Calculated properties

adsorbate-free Al(100), recoil ejection of Al from the surface, kick 50° from the outward normal at a random open azimuth to the Al atom, which has 8 Al-Al bonds to the surface and is outermost, 1.27 nm² cell at 0 K, one trajectory after a recoil of 7.923 eV by r2SCAN molecular dynamics -> atomic-sphere magnetic moment of the Al at t = 81.27 fs 0.00 μB, atomic-sphere magnetic moment of the Al at t = 98.91 fs 0.00 μB, atomic-sphere magnetic moment of the Al at t = 121.01 fs 0.09 μB
In-Ga-Zn oxide (amorphous, 3:1:1 metal atomic ratio), H atom (neighbours Ga at 1.58 Å (which has 3 O), In at 2.23 Å (4 O); nearest O at 2.29 and 2.47 Å) at an O vacancy holding one H (charge 0; as H on metal; the missing O was bonded to 2 In, 1 Ga and 1 Zn; nearest metals In at 2.0 Å, In at 2.1 Å, In at 2.5 Å, Zn at 2.6 Å and Ga at 3.2 Å) by LAK on r2SCAN geometries (remark: a learned potential made the glass; this form is never the stable one in HSE06) -> s contribution to the local spin moment in the PAW sphere 0.012 electrons
Cu(111) (clean surface), H2 adsorbed on a full inhibitor layer of butylphosphonic acid (bound by BuPO3H2 → PC4H10O3* + ½ H2; 5.4 per nm²), 1.48 nm² cell by r2SCAN+rVV10 (remark: this method missed its lab check on layers' densities and losses; includes a rearrangement of the surface) -> molecular ΔE_ads (negative for binding) -0.02 eV
CCC_ads → C2_ads + C_ads on Ni2Si(100) (δ phase, Ni surface termination, Miller indices for b < a < c) by RPBE//rev-vdW-DF2 (remark: not checked against measurements) -> reaction energy E_rxn, non-interacting separate adsorbates 0.16 eV
TiO2 in the amorphous state, reaction Ti-O + HF → Ti-F + H-O of one molecule with one Ti-O bond, at the bond with the lowest transition state found by r2SCAN on r2SCAN+rVV10 geometries (remark: barely checked against measurements; a learned potential made the glass; probably about 0.2 eV too low, to judge by coupled cluster on molecules; the search is unsure in glasses with a metal; the molecule may have easier ways to react; the attacked bond doesn't fully break; includes the molecule's move from another atom, where it may react more easily) -> barrier height from the molecule's lowest-energy configuration adjacent to the bond 0.13 eV
3-atom ruthenium cluster supported on β-Si3N4(10-10) bearing 4.5 NH2 and 4.5 NH per square nanometre, lowest form found, unreacted with the surface by rev-vdW-DF2 (remark: the same calculation in r2SCAN+rVV10 missed its lab check; may include a change of the surface itself; rests on an intact structure that is metastable against reacting with the surface) -> average adatom–adatom binding energy per atom of the cluster, isolated-adatom reference (positive = attractive) 1.41 eV, energy to remove one atom from the cluster as an isolated adatom 2.44 eV, formation energy per atom with respect to bulk metal 3.61 eV, average energy per atom needed to remove all atoms of the cluster from the surface to vacuum as free atoms 3.54 eV
atomic N adsorbed on hydroxylated β-Ga2O3(010), with 5.8 terminal OH and 5.8 bridging OH per nm², coverage 0.73 per nm² by r2SCAN+rVV10 (remark: not checked against measurements; at best metastable, as a reacted form is lower in r2SCAN+rVV10; a bond of the surface opens) -> adsorbate binding energy E_b (more negative = stronger binding) -1.18 eV, E(adsorbate/surface) − E(surface) − ½E(N2) 3.61 eV
Sn adatom on free-standing O-doped 1H-WS2 monolayer (one upper-face S replaced by O) by HSE06+rVV10 on r2SCAN+rVV10 geometries (remark: not checked against measurements; assumes that the spin changes freely) -> energy barrier for penetration through the sheet from above, measured from the landing site 6.54 eV, crossing barrier from the lower face to the upper face, with the landed adatom as initial state 6.46 eV
gas-phase ligand exchange between GeCl4 and Si2H6 to form GeHCl3 and SiH3SiH2Cl by ωB97X-D3(BJ) -> Δ_rS(298 K, 1 bar) 29.0 J/(mol K), zero-point vibrational energy contribution to the heat of reaction 3.0 kJ mol⁻¹
gas-phase DEA reaction NbOCl2 + e⁻ → NbCl2 + O⁻ by r2SCAN-D4//ωB97X-D3(BJ) (remark: not checked against measurements) -> minimum energy thermochemically required for the reaction at 0 K 5.96 eV
Ru(0001) (clean surface), AlCl3 adsorbed on a full inhibitor layer of butanethiol (bound by BuSH → C4H9S* + ½ H2; 5.7 per nm²), 1.57 nm² cell by transition-state theory on optB88-vdW//r2SCAN+rVV10 (remark: not checked against measurements; with estimated vibrations) -> activation energy of non-dissociative desorption at 250 °C (Arrhenius) 0.47 eV, lg(k_des/s⁻¹), molecular desorption, T = 150 °C 11.4, lg(k_des/s⁻¹), molecular desorption, T = 250 °C 12.5
clean InP(110) surface, surface P atom (bonded to 3 In, and to Ga of the adsorbate; 0.3 Å below the adsorbate-free surface's top heavy atom) beside reacted GaMe3 (split into C2H6Ga (on P) and CH3 (on In)), coverage 0.68 per nm² by r2SCAN ΔSCF on r2SCAN+rVV10 geometries (remark: its lab check passed, but had no case like this; other products may be lower) -> P 2p3/2 XPS binding energy referred to the vacuum level of the surface before adsorption and calibrated to a single measured peak 133.61 eV, ΔBE(P 2p3/2) vs. the substrate peak 0.29 eV, initial-state contribution to the substrate-referenced phosphorus 2p3/2 binding-energy shift 0.03 eV, final-state term of ΔE_B(P 2p3/2) relative to the substrate peak 0.26 eV